Q: What does LAK on r2SCAN geometries give for an O atom (bonded to 3 In; 2.94 Å from the defect) at an O vacancy (charge 0; the missing O was bonded to 4 In; nearest metals In at 2.0 Å, In at 2.0 Å, In at 2.4 Å, In at 2.7 Å and In at 4.0 Å) in a-In<sub>2</sub>O<sub>3</sub> (remark: such values missed their lab check; a learned potential made the glass; it may ionize in a larger cell)?
A: The ¹⁷O NMR quadrupolar coupling parameter C_Q is 5.63 MHz.

Q: What does scalar-relativistic ωB97M-V give for an isolated neutral Cl–Mo atom pair (lowest electronic state found, relative to the separate atoms) (remark: not checked against measurements)?
A: The energy relative to the separated atoms at R = 1.2 Å is 47.59 eV, the energy relative to the separated atoms at R = 1.3 Å is 30.06 eV, the energy relative to the separated atoms at R = 1.4 Å is 18.65 eV, the energy relative to the separated atoms at R = 1.5 Å is 10.91 eV, the energy relative to the separated atoms at R = 1.6 Å is 5.742 eV and the energy relative to the separated atoms at R = 1.8 Å is -0.337 eV.

Task: estimate the transition-state theory on RPBE//r2SCAN+rVV10 result for the etch step *WO2 + *F → WO2F(g) (the W is an adatom, and takes F from the terrace) on W(110) with 0.9 F per nm² on its terrace (1.13 nm² cell) (remark: not checked against measurements; a higher saddle may lie on the way; the products lie above the transition state).
Answer: log10 of the rate coefficient for barrier crossing in s⁻¹ at 25 °C -3.5, log10 of the rate coefficient for barrier crossing in s⁻¹ at 250 °C 3.4 and log10 of the rate coefficient for barrier crossing in s⁻¹ at 600 °C 7.1

Q: What does PBEsol ΔSCF on r2SCAN+rVV10 geometries give for an O atom (in C8H8O2Ru; bonded to C, and to 2 Mo of the surface) of reacted tricarbonyl(1,3-cyclohexadiene)ruthenium (split into C8H8O2Ru (on Mo and O) and CO (on Mo)) on Mo(110), with half a layer of O in threefold hollows (2×1) (coverage 0.89 per nm²) (remark: not checked against measurements; other products may be lower)?
A: The core-level O 1s binding-energy shift (relative to O bonded to C in gaseous Ru(chd)(CO)3, after adding the adsorbate-free surface's work function) is -2.20 eV.

Q: What does B2GP-PLYP-D3(BJ)//ωB97X-D3(BJ) give for gas-phase negative ion formation via e⁻ + SO<sub>2</sub>F → SO<sub>2</sub>⁻ + F (remark: not checked against measurements)?
A: The thermodynamic threshold (T = 0 K) is 0.55 eV.

Task: estimate the r2SCAN result for an O atom (bonded to 1 In and 3 Zn; 3.33 Å from the defect) at an O vacancy holding one H (charge +1; as H on metal; the missing O was bonded to 3 In and 1 Zn; nearest metals Zn at 2.1 Å, In at 2.1 Å, In at 2.6 Å, In at 3.1 Å and In at 3.2 Å) in amorphous oxide of In and Zn in the atomic ratio 1:2 (remark: such values missed their lab check; a learned potential made the glass).
Answer: ¹⁷O NMR quadrupolar coupling parameter C_Q -2.33 MHz and asymmetry parameter of the nuclear quadrupole interaction 0.80

Task: estimate the PBEsol result for monoclinic (P21/c) HfO2 with Ca on 6.25% of the cation sites and compensating vacancies on 3.12% of the O sites (clamped to the polar phase's (001) plane at +2% biaxial strain, in its own lowest orientation, one quasi-random Hf30Ca2O62 cell) (remark: not checked against measurements).
Answer: shortest edge length of the pseudo-cubic unit cell 5.122 angstrom, intermediate pseudocubic lattice parameter 5.137 angstrom and longest cell edge in the pseudocubic setting 5.343 angstrom

Q: What does ωB97M-V//ωB97X-D3(BJ) give for the gas-phase reaction HCl + cyclo[OSiH2OSiH2OSiH2] → HOSiH2OSiH2OSiH2Cl (second reactant: a molecular model of a siloxane ring of three Si; surface modeled: silica) (remark: not checked against measurements; part of the path wasn't followed, so the barrier may be higher)?
A: The enthalpy barrier at 298 K with respect to the free reactants on the singlet potential energy surface is 79.8 kJ mol⁻¹.

Task: estimate the PBEsol ΔSCF on r2SCAN+rVV10 geometries result for an N atom (bonded to 2 C and Hf; accepting an H bond from O; one of 2 alike) of intact adsorbed HfCp(NMe2)3 on hydroxylated (-111) surface of monoclinic HfO<sub>2</sub> with 2.3 terminal and 2.3 bridging OH groups per nm² (coverage 0.76 per nm²) (remark: not checked against measurements).
Answer: N 1s CLS (reference: N bonded to 2 C and 1 Hf in CpHf(NMe2)3 gas) 0.11 eV

Q: What does transition-state theory on r2SCAN+rVV10 give for the reaction HfCp(NMe2)3 → C11H22HfN3* + H* (by C-H scission; HfCp(NMe2)3 = (cyclopentadienyl)tris(dimethylamido)hafnium) at a full inhibitor layer of CF3COOH (bound by CF3COOH → C2O2F3* + ½ H2; 6.1 per nm²) on bare Cu(111) surface (1.48 nm² cell, gas at 10 Pa) (remark: not checked against measurements; a higher saddle may lie on the way; a surface atom is drawn up, over an unknown barrier; an unconfirmed saddle; the inhibitors move aside, over an unknown barrier; with estimated vibrations)?
A: The log10(k<sub>rev</sub>/s⁻¹) at 250 °C is 6.7 and the log10 of the reaction probability per surface collision at 250 °C is -24.3.

Q: What does RPBE give for the vacancy–F complex (Vac<sub>N</sub>–F<sub>N</sub>) in WC-type TaN (in the lowest form on its migration path) (remark: a rival form or path lies close; a doubtful electronic state; not checked against measurements)?
A: The relaxation volume is 3.9 Å3.

Task: estimate the HSE06 result for titanium atom replacing hafnium in a free-standing 1T-HfSe<sub>2</sub> monolayer (remark: such sites, shapes and spins missed their lab check).
Answer: M<sub>tot</sub> (spin only, q = -1) 1 μB, nearest-neighbor Ti–Se distance in charge state -1 2.62 angstrom and Bader net charge on titanium in charge state -1 1.66 e

Task: estimate the r2SCAN result for the Ge–C complex (Ge<sub>Al</sub>–C<sub>O</sub>) in alpha-Al<sub>2</sub>O<sub>3</sub> [No. 167] (charge -1).
Answer: q<sub>Bader</sub>(Al) for one atom 2.2 Å from the defect center 2.49 e, average partial charge from Bader analysis of 2 oxygen atoms 2.3 Å away from the defect center -1.60 e, average partial charge from Bader analysis of 2 oxygen atoms 2.4 Å away from the defect center -1.59 e, q<sub>Bader</sub>(Al) for one atom 2.4 Å from the defect center 2.47 e, q<sub>Bader</sub>(Al) for one atom 2.6 Å from the defect center 2.49 e and q<sub>Bader</sub>(O) for one atom 2.8 Å from the defect center -1.69 e

Task: estimate the HISS result for interstitial O near the interface of amorphous HfO2 on amorphous InGaZnO4 (3.9 Å into the amorphous HfO2 from interface 1, bonded to 3 Hf + 1 O at charge +2, bonded to 3 Hf at charge -2) (remark: one site in one model; shallow levels aren't counted; includes a wider rearrangement of the stack; the defect moves or rebonds away from this site; its depth differs with its charge).
Answer: stable defect charge at E<sub>F</sub> − E<sub>V</sub> = 0, with E<sub>V</sub> that of a-InGaZnO<sub>4</sub> 2 e and charge state of lowest formation energy at the conduction band minimum of amorphous InGaZnO<sub>4</sub> -2 e

Task: estimate the LAK on r2SCAN geometries result for an O atom (bonded to 2 In and 2 Zn at 1.89 to 2.19 Å) in amorphous oxide of In and Zn in the atomic ratio 2:1 (defect-free, quenched sample 2) (remark: such values missed their lab check; a learned potential made the glass).
Answer: ¹⁷O NMR quadrupolar coupling parameter C_Q 2.42 MHz

Task: estimate the r2SCAN+rVV10 result for the reaction [C4H9O3P]H* + MoOCl4 → [C4H9O3P]MoOCl3* + HCl at a full inhibitor layer of butylphosphonic acid (bound by BuPO3H2 → PC4H10O3* + ½ H2; 5.6 per nm²), less one molecule per cell, on bare TiN(100) (1.78 nm² cell).
Answer: d(H–Cl) of the reacting pair at the TS 1.72 angstrom, d(Mo–O) of the reacting pair at the TS 2.44 angstrom, d(O–H) of the reacting pair at the TS 1.06 angstrom and d(Mo–Cl) of the reacting pair at the TS 3.00 angstrom

Task: estimate the B2GP-PLYP-D3(BJ)//ωB97X-D3(BJ) result for gaseous Ru(OAc)3⁺ (triplet, cation of: tris(acetato)ruthenium) (remark: the singlet is spin-contaminated, so the true gap is probably about twice this).
Answer: ΔE(triplet → singlet) excluding zero-point energy 0.39 eV

Task: estimate the B2GP-PLYP-D3(BJ)//ωB97X-D3(BJ) result for the electron-attachment-induced cleavage of vapor-phase SnOI into neutral SnI and the atomic oxygen anion (remark: not checked against measurements).
Answer: thermodynamic threshold (T = 0 K) 1.87 eV

Q: What does RPBE//r2SCAN+rVV10 give for the reaction La(PMe3)* + PMe3(g) → La(PMe3)2* at a top La atom (originally bonded to 8 Cl) on LaCl<sub>3</sub>(10-10) surface (1.96 nm² cell) (remark: not checked against measurements; a state may be metastable)?
A: The ligand-uptake reaction energy is 1.03 eV.

Q: What does PBEsol give for the band of the rock of CH2 bonded to C and N (mixed with the rock of CH3 bonded to C; rock of CH3 bonded to N; the higher in wavenumber of 2 such; one mode per cell) at the reacting site after the step N-H* + Hf(NEtMe)4 → N-Hf(NEtMe)3* + HNEtMe on AlN(10-10) passivated with one NH<sub>2</sub> group on every outermost Al and one H atom on every outermost N (0.9 nm² cell) (remark: not checked against measurements; the product may have lower forms)?
A: The out-of-plane IR intensity per cell is 4.2 km/mol.

Q: What does DD-PBE0 give for a substitutional nitrogen impurity (N_O) in amorphous In-Ga-Zn-O of composition In:Ga:Zn = 1:3:2 (at an O site originally bonded to Ga at 1.86 Å, Ga at 1.87 Å, Ga at 2.19 Å, In at 2.30 Å) (remark: a learned potential made the glass; not checked against measurements, and a related check on crystals missed; one site in one model; includes a lasting rearrangement of the glass)?
A: The E<sub>c</sub> − ε(+/-) is 1.54 eV and the ε(+/-) − E<sub>v</sub> is 2.36 eV.

Task: estimate the rev-vdW-DF2 result for the reaction C2H5* → C2H4* + H* on Al-terminated Al3Ti(110).
Answer: r(C···H) of the scissile bond in the transition structure 1.63 angstrom, magnitude of the TS imaginary frequency with the slab atoms held fixed 811 1/cm, q<sub>Bader</sub>(ads) at the TS -0.80 e and E<sub>ZPE</sub>(TS) − E<sub>ZPE</sub>(IS) -0.18 eV

Q: What does r2SCAN-D4//ωB97X-D3(BJ) give for the gas-phase dissociative ionization e⁻ + Ti(C5Me5)(OMe) → Ti(OMe)⁺ + C5Me5 + 2 e⁻ (remark: not checked against measurements)?
A: The thermodynamic threshold (T = 0 K) is 10.22 eV.

Q: What does ωB97M-V//ωB97X-D3(BJ) give for the gas-phase dissociative electron attachment e⁻ + SnMe3(tBu) → SnMe2(tBu) + CH3⁻ (remark: not checked against measurements)?
A: The thermodynamic threshold (T = 0 K) is 2.93 eV.

Q: What does RPBE on r2SCAN geometries give for the midpoint of the γ-line for 1/6[11-2] slip on (111) in a disordered fcc Cu<sub>0.25</sub>Au<sub>0.75</sub> solid solution (without segregation) (remark: not checked against measurements)?
A: The GSF energy is 85.4 mJ/m².

Task: estimate the PBEsol ΔSCF on r2SCAN+rVV10 geometries result for a Hf atom (in C6H18HfN3; bonded to 3 N, and to 2 O of the surface) of the adsorbed product of the step O-H* + Hf(NMe2)4 → O-Hf(NMe2)3* + HNMe2 on hydroxylated wurtzite ZnO(0001), with 5.6 bridging OH per nm² (coverage 0.92 per nm²) (remark: not checked against measurements; the slab has an unscreened polarization field; the product may have lower forms; less sure for a transition metal in a compound).
Answer: Hf 4f7/2 core-level shift referenced to Hf bound to 4 N in gaseous TDMAH -1.62 eV

Q: What does HSE06 ΔSCF on r2SCAN geometries give for P at the S position in 2H-MoS<sub>2</sub> [No. 194] (2H polytype, at the measured lattice, charge -1, atom: Mo with 5 S at 2.39 to 2.41 Å and 1 P at 2.44 Å, 2.4 Å from the defect) (remark: such values missed their lab check, which had only other elements)?
A: The Mo 3d BE shift vs. pristine crystal is -0.74 eV.

Task: estimate the PBE0-D3(BJ)//ωB97X-D3(BJ) result for gaseous BMe2I (name: iododimethylborane).
Answer: IE_v 9.23 eV and adiabatic ionization energy 9.07 eV

Task: estimate the ωB97M-V/SMD//B3LYP-D4 result for the first transition state in the aqueous cleavage of the Si-Si bond of SiH2(OH)-Si(GeH3)3 (a cluster model of SiGe) by F⁻ (3 further explicit waters, etchant at 1 mol/L, associative path; at this point: Si-F forms).
Answer: Wiberg bond order between the central Si and the leaving Si 0.91, partial charge on the central Si from IAO population analysis 0.94 e, q<sub>IAO</sub>(leaving Si) -0.08 e and Wiberg bond index of the forming Si–F bond 0.17

Q: What does transition-state theory on ωB97M-V//PBE0-D3(BJ) give for the gas-phase reaction Nb(NEtMe)5 + NH3 → Nb(NH2)(NEtMe)4 + HNEtMe (remark: not checked against measurements; the barrier from the reactants' complex may be much higher)?
A: The log10 of the rate per molecule in s⁻¹ at a co-reactant partial pressure of 100 Pa and 200 °C is -2.3, the log10 of the rate per molecule in s⁻¹ at a co-reactant partial pressure of 100 Pa and 300 °C is -1.5 and the log10 of the rate per molecule in s⁻¹ at a co-reactant partial pressure of 100 Pa and 400 °C is -1.0.

Q: What does LDA give for antipolar orthorhombic Pbca ZrO<sub>2</sub> with a calcium cation fraction of 9.38% and a compensating oxygen-vacancy concentration of 4.69% of O sites (stress-free, one quasi-random Zr29Ca3O61 cell) (remark: not checked against measurements; the polar phase is strongly distorted)?
A: The relative energy (polar Pca2_1 phase = 0) is -23.6 meV per formula unit.

Q: What does DD-RSH-CAM give for interstitial N in monoclinic ZrO2 [P21/c] (remark: a lower state may be missing; a further charge may be stable; this method missed its lab check)?
A: The highest stable charge q is 3 e.